Simulation summary

At the PBEsol level, a (010)-oriented film of CdGeN2 (about 14 Å thick (on the ordered crystal's own axes), with Mg for the outermost Cd) shows an E_vac − E_VBM of 5.52 eV. According to SCAN+rVV10, the (101) surface plane of TlAlPo2 in I4/mcm, tetragonal (10.7 Å film) has an E_vac − E_VBM of 4.98 eV. According to LAK, the (10-10) surface plane of MgCd2Zn3S6 in P31m, trigonal (5.9 Å film) has an E_vac − E_VBM of 6.51 eV. According to HSE06, a 2D sheet of MoTlOI4 in C2, monoclinic (3 layers) (remark: not the ground state) has an E_vac − E_VBM of 6.02 eV. At the TASK level, a sheet of ScAgP2Se6 in P-31c (2 layers) shows an E_vac − E_VBM of 5.93 eV. According to TM, the (010) surface plane of SrHN in Cmcm, orthorhombic (12.6 Å film) has an E_vac − E_VBM of 2.26 eV. At the HISS level, the (010) surface plane of AgSnInSe3 in Cmcm, orthorhombic (13.4 Å film) shows an E_vac − E_VBM of 5.60 eV. At the r²SCAN level, the (100) surface of La2Fe2O3S2 in I4/mmm (3.9 Å film) shows an E_vac − E_VBM of 4.60 eV. At the PBEsol level, a (11-20) film of LiSn3BiTe5 (about 9 Å thick (on the ordered crystal's own axes), with Pb for the outermost Sn) shows an E_vac − E_VBM of 4.38 eV. At the LDA level, a sheet of BiSbS2I2 in Pmn21 (1 layer) (remark: doubtful: the k-points may have missed a band edge, or a crossing of bands) shows an E_vac − E_VBM of 5.69 eV. According to N12-SX, a (100)-oriented film of RbMgAgTe2 (about 9 Å thick, with Se for the outermost Te) has an E_vac − E_VBM of 4.26 eV. At the rVV10 level, a 2D sheet of InBiS in C2/m, monoclinic (5 layers) shows an E_vac − E_VBM of 4.84 eV. At the HSEsol level, the (0001) surface plane of Mg3V2O8 in R-3m, rhombohedral (13.7 Å film) shows an E_vac − E_VBM of 7.93 eV. At the v2-sregTM level, the (101) surface plane of BaPbCl4 in P4/mmm, tetragonal (4.1 Å film) shows an E_vac − E_VBM of 7.02 eV. According to vdW-DF2, the (11-20) surface of La2PtSe in P63/mmc (4.1 Å film) has an E_vac − E_VBM of 3.68 eV. At the HISS level, a neutral O monovacancy (V_O) in a sheet of ZrP2O6F2 (33-atom cell) (remark: doubtful) shows an E_vac − E_VBM of 8.87 eV. At the PBEsol level, the (110) surface of CsKPdH2 in I4mm (9.0 Å film) shows an E_vac − E_VBM of 3.13 eV. At the r²SCAN level, the (100) surface plane of Cd5S3SeTe in Imm2, orthorhombic (8.5 Å film) shows an E_vac − E_VBM of 5.57 eV. At the LDA level, the (110) surface plane of HfWO4 in I41md, tetragonal (9.6 Å film) shows an E_vac − E_VBM of 4.60 eV. According to sX-LDA, the (110) surface plane of Rb2PtH6 in Fm-3m, cubic (8.9 Å film) has an E_vac − E_VBM of 5.97 eV. According to HSE06, the (010) surface plane of In5P4Sb in Imm2, orthorhombic (10.6 Å film) has an E_vac − E_VBM of 4.97 eV. According to vdW-DF3-opt2, the (11-20) surface of NaYSSe in R3m (4.0 Å film) has an E_vac − E_VBM of 5.79 eV. At the BLYP level, the (100) surface plane of Pb2SeTe in I41/amd, tetragonal (15.7 Å film) shows an E_vac − E_VBM of 4.19 eV. According to HSE06, the (110) surface plane of LiAlSe2 in I-42d, tetragonal (10.3 Å film) has an E_vac − E_VBM of 6.76 eV.